First-principles data

Crystal  Symmetry  System  Functional  Remark  Result
VScB4  P6/mmm, hexagonal  -  OFR2  -  electronic density of states near the Fermi level (within about 0.2 eV) 0.203 states/eV per atom
cesium hexafluorobromate(V)  R-3m, rhombohedral  -  PET-MAD-S 1.6 (machine-learned potential)  -  formation enthalpy -1.63 eV/atom
GaPd2La(11-20) slab  R-3m, rhombohedral  8.8 Å slab  WC  doubtful: it includes the strain energy of another functional's geometry  specific surface energy 1.24 J/m^2
Mn6CN2  P-31m  -  r²SCAN  doubtful; without LO-TO splitting  highest Γ-point phonon frequency 577 1/cm
Sn5In2Ir5  I4mm, tetragonal  neutral In_{Ir} (9-fold site), supercell size: 36 atoms, reference: pure elements  HSE06  doubtful: it includes the strain energy of another functional's geometry  formation energy 2.32 eV
GaAu2PdSc4  R-3m, rhombohedral  In_{Ga}, substitution level 1/4  PET-OMAD-S (machine-learned potential)  -  ΔE_sub 0.36 eV
ordered WSe1.5Te0.5  Pm, monoclinic  -  HSE06+D3(BJ)  doubtful: it includes the strain energy of another functional's geometry  formation enthalpy -0.40 eV/atom
GaFe6Mn  P-6m2, hexagonal  -  r²SCAN  -  electronic density of states near the Fermi level (within about 0.4 eV) 0.749 states/eV per atom; spin polarization near the Fermi level -52.33 %; largest local magnetic moment (spin contribution) 3.425 μ_B